Computed values

DFT-PBEsol gives a neutral vacant tellurium site (Va_Te) (site 3 of 3) in Pb4SnSe2Te3 (space group Imm2) (30-atom simulation cell, with respect to the elemental phases) a formation energy of 1.91 eV.
DFT-r2SCAN gives LaYP2 (space group P4/mmm) a unit-cell edge length a of 4.168 Å and a lattice parameter c of 5.882 Å.
LDA+U gives Na substituting for Sr in Sr2MgRhO6 (space group R-3) (1 in 6) (remark: not the ground state) a near-Fermi-level density of states (DOS, window half-width ≈ 0.4 eV) of 0.643 states/eV per atom, a total spin moment per cell of 0.005 Bohr magnetons and a largest on-site spin moment of 0.019 Bohr magnetons.
WC predicts that W2Mo3N5 (space group P-6m2) has a near-Fermi-level density of states (DOS, window half-width ≈ 0.4 eV) of 0.587 states/eV per atom.
B3PW91 gives NiTi2O5 (space group Cmcm) a computed widest band gap in the vicinity of the Fermi level of 3.308 eV, a computed occupied-unoccupied gap of 3.308 eV and a largest on-site spin moment of 1.692 Bohr magnetons.
DFT-r2SCAN predicts that a tungsten substitutional on plutonium (W_Pu) in PuOsB2 (space group Pnma) (site fraction 1/8) (remark: doubtful: it includes the strain energy of another functional's geometry) has a substitutional energy of 2.67 eV.
DFT-r2SCAN gives a copper substitutional on iridium (Cu_Ir) in Ba6IrPt2 (space group R-3) (site fraction 1/4) a unit-cell edge length a of 7.873 Å, a lattice parameter c of 22.57 Å, an average of the 6 shortest interatomic distances from the doping site of 3.261 Å and a ΔV_atom/V_atom of 0.954 %.
WC predicts that the InSbTe2 (11-20) surface (space group R3m) (film thickness 8.6 Å) (remark: doubtful: it includes the strain energy of another functional's geometry) has an E_surf of 0.33 J/m².